According to RS-DDH, ordered Sc0.5Al0.5N in P3m1 has a calculated smallest direct gap of 4.597 eV. At the DFT-PBEsol level, Ga2CS in I-42d (-2.4% equibiaxial strain in (100)) shows a calculated smallest direct gap of 1.411 eV. According to sX-LDA, AcRhH6 in R-3m has a calculated smallest direct gap of 2.860 eV. At the revPBE0 level, Ga2AlNP2 in Imm2 (-1% equibiaxial strain in (001)) shows a calculated smallest direct gap of 1.801 eV. At the r2SCAN0+SOC level, ZnSc2SnN4 in I-4 shows a calculated smallest direct gap of 4.861 eV. According to SOGGA11-X, K6OTe2 in P-3m1 has a calculated smallest direct gap of 4.110 eV. According to DFT (LDA), Pb3Hf2O7 in I4/mmm (in the unit cell of Ba3Hf2O7) has a calculated smallest direct gap of 1.983 eV. At the HISS level, ordered AuIn0.5Ga0.5Te2 in I-42m (in the unit cell of Ag2InGaTe4) shows a calculated smallest direct gap of 0.186 eV.